Sn2OIF (space group Cccm), temperature: 400; PET-MAD, by classical dynamics; mean linear thermal expansion from 300 K to 400 K in dynamics under a universal potential: 41.1 10⁻⁶/K